Computed values

| Compound | Space group | Case | Theory | Remark | γ_surf [J/m²] |
|---|---|---|---|---|---|
| ZrGe8Si3Se24 | P1, triclinic | (2-11) surface plane | r²SCAN+rVV10 | - | 0.53 |
| Ba2TaN3 | C2/c, monoclinic | (010) surface plane | DFT-r2SCAN | - | 0.53 |
| YMgWO5 | Pbam, orthorhombic | (100) surface plane | DFT-r2SCAN | - | 0.89 |
| Lu27In7ZrN35 | R3, rhombohedral | (10-11) surface plane | DFT-r2SCAN | - | 1.95 |
| Rb2PtGe2 | P-1, triclinic | (010) surface plane | r²SCAN+rVV10 | - | 0.32 |
| nickel(II) nitrate | P-1, triclinic | (010) surface plane | r²SCAN+U+rVV10 | - | 0.28 |
| TlLu7Ge4O20 | Pc, monoclinic | (10-1) surface plane | DFT-r2SCAN | - | 1.00 |
| MgAlTe2I | I-42d | (001) surface | r²SCAN+rVV10 | may be polar | 0.89 |
| LaPt4Hg | F-43m, cubic | (110) surface plane | DFT (LDA) | - | 1.70 |
| Sr3Sc2Te2O12 | R-3, rhombohedral | (10-11) surface plane | DFT-r2SCAN | may be polar | 1.37 |
| HP-clinoenstatite magnesium metasilicate | - | (130) surface plane | DFT-r2SCAN | - | 1.22 |
| Sr4La5In5Ta2O24 | P-1, triclinic | (01-1) surface plane | DFT-r2SCAN | - | 1.11 |
| Mn2Ni3Ga | C2/m, monoclinic | (42-1) surface plane | DFT-r2SCAN | - | 1.95 |
| La5Th3Ge6 | P1, triclinic | (010) surface plane | DFT-r2SCAN | - | 1.07 |
| vysotskite (palladium(II) sulfide) | - | (110) surface plane | DFT-r2SCAN | - | 0.99 |
| YbSbSe3 | P2_1/c, monoclinic | (001) surface plane | r²SCAN+D4 | perhaps lowered by a distortion | 0.48 |
| lanthana | P4_2/nmc, tetragonal | (112) surface plane | DFT-r2SCAN | - | 0.80 |
| Ti5Ta3Al2B8C2 | P6_3/mmc, hexagonal | (0001) surface plane | DFT-r2SCAN | - | 2.43 |
| InAl4N5 | Cmc21 | (010) surface | DFT-r2SCAN | - | 2.13 |
| Si2BP | I-42d, tetragonal | (001) surface plane | DFT-r2SCAN | - | 1.74 |
| Mg16Hf16PN31 | Fmm2, orthorhombic | (100) surface plane | DFT-r2SCAN | - | 1.28 |
| Zr4O2N3 | R-3m, rhombohedral | (0001) surface plane | DFT-r2SCAN | - | 0.20 |
| Ti7N8 | Fmm2, orthorhombic | (101) surface plane | DFT-r2SCAN | - | 1.31 |
| GdYFe2O6 | Pmc21 | (211) surface | DFT-r2SCAN | - | 1.29 |
| LiLuTe2 | P-3m1 | (10-13) surface | DFT-r2SCAN | - | 0.39 |
| YPd5Ag2Hg2 | Cmmm, orthorhombic | (010) surface plane | DFT-r2SCAN | - | 0.49 |
| LiNi5Sn3 | P6322 | (11-22) surface | DFT-r2SCAN | - | 1.15 |
| SrSb3S3Br5 | P1 | (100) surface | r²SCAN+rVV10 | may be polar | 0.24 |
| La8AuGaAl6O24 | P-1, triclinic | (1-10) surface plane | DFT-r2SCAN | - | 1.28 |
| LaNi2Ir3 | P6/mmm | (30-31) surface, no spin | DFT-r2SCAN | - | 2.22 |
| LiPt2Al | Fm-3m, cubic | (110) surface plane | DFT-r2SCAN | - | 1.41 |
| SrLaAlGeO6 | F-43m, cubic | (211) surface plane | DFT-r2SCAN | may be polar | 2.42 |